rev-vdW-DF2 gives Ti(CH3C(CH3)O) adsorbed on Si/Ti-terminated C54-TiSi2(131) (axes a < b < c) a C–O bond length in the adsorbate of 1.42 Å.